Simulation summary

formula & symmetry & system & functional & remark & result \\
\hline
a 5-atom Zn cluster on monolayer h-BN & - & unreacted with the surface & PBEsol & the same calculation in r2SCAN+rVV10 missed its lab check; a larger cell may hold a lower, longer shape & energy of the non-flat (heaped or upright) geometry referenced to the flat-lying geometry -0.55 eV \\
SiF$_{3}$N(CH$_{3}$)$_{2}$* → N(CH$_{3}$)$_{2}$* + SiF$_{3}$* on Si-terminated Mo$_{5}$Si$_{3}$(110) & - & - & harmonic transition-state theory on RPBE//rev-vdW-DF2 & DFT didn't follow the whole path & log10 of the reverse rate constant in s⁻¹ at 300 °C, per site at unit coverages 2.9; log10 of the reaction probability per incident gas molecule at 300 °C -13.4 \\
Ga$_{2}$O$_{3}$ in non-crystalline form & - & one Ar atom, at one cell's bottleneck, in a ring of 5 Ga and 5 O atoms, centred 1.12 Å from the nearest atom of the undisturbed glass, closest contact Ar to O 2.57 Å & transition-state theory on r2SCAN+rVV10 & not checked against measurements; a learned potential made the glass; bonds of the glass change; a lower path may be missing; uncertain by an order of magnitude or more; a real film may be far more permeable & log_10 of the 25 °C dilute-gas permeability through that cell, expressed in mol s⁻¹ m⁻¹ Pa⁻¹ -83.4; log_10 of the 200 °C dilute-gas permeability through that cell, expressed in mol s⁻¹ m⁻¹ Pa⁻¹ -57.9; log_10 of the 400 °C dilute-gas permeability through that cell, expressed in mol s⁻¹ m⁻¹ Pa⁻¹ -44.9 \\
monoclinic zirconia & P2$_{1}$/c, No. 14 & zirconium self-interstitial, total magnetic moment 0 μB for q = +4 and 1 μB for q = +3 & r²SCAN & such barriers missed their lab check, and real ones can be far lower & Marcus barrier for electron capture in charge state +4 0.45 eV \\
surface reaction CHCF$_{2}$_ads → CCF$_{2}$_ads + H_ads on single-crystal Rh(100) & - & - & RPBE//rev-vdW-DF2 & not checked against measurements & energy of reaction with all species adsorbed separately -0.45 eV \\
Si(001)-2×1 surface without adsorbates & - & band of the scissor of AsH2 bonded to Si (one mode per cell) at the reacting site after the step AsH3(g) → AsH2* + H* (at the two atoms of one dimer (bare Si and bare Sn)), in-plane cell area of 2.4 nm² & rev-vdW-DF2 & not checked against measurements; the product may have lower forms & IR band intensity per simulation cell (electric field along the surface normal) 0.2 km/mol \\
amorphous In-Ga-Zn oxide (In:Ga:Zn = 5:1:6) & - & O atom (bonded to 1 In, 1 Ga and 2 Zn; 3.38 Å from the defect) at an O vacancy holding one H (charge -1; as H on metal; the missing O was bonded to 4 Zn; nearest metals Zn at 1.8 Å, Zn at 1.9 Å, Zn at 2.1 Å, Zn at 2.1 Å and Ga at 3.5 Å) & LAK on r2SCAN geometries & such values missed their lab check; a learned potential made the glass; it may ionize in a larger cell; metals trap two of the electrons, and in HSE06 such forms are almost never as stable as charge +1 & C_Q(¹⁷O) -1.38 MHz \\
α-quartz silica & - & complex formed by a sulfur-for-oxygen substitution and a zirconium-for-silicon substitution, total magnetic moment 0 μB for q = +2 and 1 μB for q = +1, metastable configuration at q = +1 & HISS & it has rearranged away from the named sites; a lower electronic state was found; such values missed their lab check & vertical emission energy for recombination of a conduction band electron with the defect in charge state +2 2.88 eV; Franck-Condon photoionization energy for hole release from charge +2 6.09 eV \\
amorphous In-Ga oxide (In:Ga = 3:1) & - & In atom (bonded to 6 O and 1 H; to 6 O without the defect; 2.15 Å from the defect) at interstitial H (charge -1; as H on metal; nearest metals In at 1.8 Å, In at 2.1 Å, In at 2.3 Å, In at 2.8 Å and In at 3.5 Å) & HSE06 on r2SCAN geometries & such values missed their lab check, which had only other elements; a learned potential made the glass; usually not the lowest form at this charge & ¹¹⁵In nuclear quadrupole coupling constant (C_Q) -335 MHz \\
ZnS (zinc sulfide) & F-43m, No. 216 & Zn-site Li in the core of the 30° Zn-core Shockley partial, Burgers vector 1/6⟨112⟩, line along ⟨110⟩, glide plane (111), core structure: glide set, unreconstructed, one defect per 15.2 Å of line & r²SCAN & this method missed its lab check in Si; includes the potential of a charged line, which depends on the cell & binding energy to the dislocation in charge state -1 (positive = attractive) 0.87 eV \\
Si at the coincidence interface of Cu(001) with TiN(001) & - & one solute atom per 0.83 nm², matched at 13:9 surface cells, rotated by 33.7°, TiN strained by 1.5% and 1.5% & r²SCAN & this method missed its lab check; an idealized interface, with no sites tried inside the TiN & ΔW$_{sep}$ per solute atom (Rice-Wang), solute on the TiN fracture surface, negative for embrittlement 1.27 eV; solute effect on work of separation, ΔW$_{sep}$ per unit area, solute on the TiN cleavage surface 0.24 J/m2 \\
initially bare TiO$_{2}$-terminated tetragonal SrTiO$_{3}$(001) surface with 2 Cl in place of each of 7.4 O per nm² & - & reaction O(surface) + Cl2(g) → 2 Cl(surface) + 1/2 O2(g), surface area of 1.21 nm² per cell & HSE06//r2SCAN+rVV10 & not checked against measurements; a rebuilt layer, which a real surface needn't reach & average ΔE of reaction over the coverage range from zero to the present coverage -0.49 eV \\
AlN (aluminum nitride) & - & complex formed by a gallium-for-aluminum substitution and a nitrogen self-interstitial, charge -3, C1 but nearly Cs symmetry, atom: the defect's N, with 5 Al as neighbours & r²SCAN & - & Einstein frequency along the stiffest axis (all other atoms fixed) 805 1/cm; single-atom vibrational frequency along the axis of intermediate stiffness with all other atoms frozen 616 1/cm; ν̃_E (softest axis, all other atoms fixed) 588 1/cm \\
amorphous In-Ga-Zn-O (In:Ga:Zn = 1:4:1) & - & In atom (bonded to 5 O; 3.10 Å from the defect) at interstitial H (charge -1; as a hydroxyl; nearest metals Ga at 2.4 Å, Ga at 2.5 Å, Ga at 2.6 Å, Ga at 3.0 Å and In at 3.1 Å) & r²SCAN & such values missed their lab check, which had only other elements; a learned potential made the glass; metals trap two of the electrons, and in HSE06 such forms are almost never as stable as charge +1; the sign means little, as η is near 1 & ¹¹⁵In nuclear quadrupole coupling constant (C_Q) -137 MHz; electric field gradient asymmetry parameter 0.90 \\
gas-phase formation of Al(CH$_{3}$S)(CH$_{3}$)$_{2}$ and HCl from Al(CH$_{3}$)$_{2}$Cl and CH$_{3}$SH by protonolysis & - & - & PW6B95-D3(BJ)//ωB97X-D3(BJ) & - & heat of reaction ΔH at 298 K 60.6 kJ mol⁻¹ \\
interstitial F in a TiN(001)/a-HfO$_{2}$/TiN(001) stack & - & within the electrode, d = 2.2 Å from interface 1, 8.6×10¹³ cm^-2 & PBEsol & one site in one model; the defect moves or rebonds away from this site; only metastable here; another form of the defect shifts it differently; only its sign was checked against measurements & ΔSBH for electrons (positive = increase in effective work function) 0.00 eV \\